Computed values

## Rh2 W1 (010) [Pnma], 8.7 Å thick layer
PBEsol results
surface energy: 2.94 J/m²

## Gd1 Os2 Si2 (100) [I4/mmm], 4.1 Å thick layer
PBEsol+SOC results
surface energy: 2.42 J/m²

## Al5 Co2 Hf1 (100) [I4/mmm], 9.8 Å thick layer
r2SCAN results
surface energy: 2.21 J/m²

## Fe1 Mn2 (001) [C2/c], 3.9 Å thick layer
vdW-DF-cx results
remark: doubtful: it includes the strain energy of another functional's geometry
surface energy: 3.41 J/m²